Task: estimate the r²SCAN+rVV10 result for KTlPb2Cl6 in R3.
Answer: mean atoms-in-molecules (AIM) charge on K 0.87 e, mean atoms-in-molecules (AIM) charge on Tl 0.76 e, mean atoms-in-molecules (AIM) charge on Pb 1.33 e and mean atoms-in-molecules (AIM) charge on Cl -0.72 e

Task: estimate the r2SCAN result for Eu3(BO3)2 in C2/c (remark: One compound that might be among its lowest competing phases, Eu12O3(BO3)8 (structure by analogy, space group P-62m, with 47 atoms in its primitive cell), went uncalculated, so the energy above the hull may be too low).
Answer: energy above hull (E_hull) 2 meV atom⁻¹

Q: What does r2SCAN give for Li7N2Br in Cmmm?
A: The ΔE(VB1–VB2) is 0.15 eV.

Task: estimate the r2SCAN result for Y2ScZr3N6 in C2/m.
Answer: ε″ (interband, 3 eV) 2.1 and ε″ (interband, 5 eV) 4.3

Q: What does r2SCAN give for SrPd2P3 in P21/c?
A: The mean atomic volume is 21.7 A^3/atom.

Q: What does r²SCAN+U give for Fe4Ti2O9 in P1?
A: The energy above hull (E_hull) is 35 meV atom⁻¹ and the D_calc is 4.92 g/cm^3.

Q: What does r2SCAN give for K5H3S5O14 in C2/m?
A: The bulk modulus is 21 GPa.

Task: estimate the r2SCAN result for EuC2 in I4/mmm.
Answer: mean Bader basin volume V_Bader of Eu 18.3 Å^3 and mean Bader basin volume V_Bader of C 15.9 Å^3

Task: estimate the r2SCAN result for Sc3AlSe6 in Cmc21.
Answer: electron density-of-states effective mass 1.9 m_0, effective conduction band density of states (300 K) 6.8e+19 cm^-3, gap to the next-higher conduction band 0.00 eV, hole eff. mass 0.67 m_0, m*_DOS,h 1.1 m_0 and NV (300 K) 3.1e+19 cm^-3

Task: estimate the r2SCAN result for BaZn2AlSn in I4mm.
Answer: mean atoms-in-molecules (AIM) charge on Ba 1.21 e, mean atoms-in-molecules (AIM) charge on Zn -0.42 e, mean atoms-in-molecules (AIM) charge on Al 0.52 e and mean atoms-in-molecules (AIM) charge on Sn -0.90 e

Task: estimate the r2SCAN result for Fr3AlF6 in Fm-3m.
Answer: energy above hull (E_hull) 0.0 meV atom⁻¹, D_calc 6.40 g/cm^3 and energy of formation including the spin-orbit interaction -3.352 eV atom⁻¹

Task: estimate the r²SCAN shifted to the HSE06 gap result for BiCuHfS4 in Imma.
Answer: calculated absorption edge offset above Eg 0.43 eV, direct absorption onset at α = 10 μm⁻¹ 2.43 eV, direct optical absorption coefficient α at λ = 589 nm 4.8 per μm and ideal solar conversion efficiency of a 0.5 micron thick PV cell without phonon-assisted absorption 22.1 %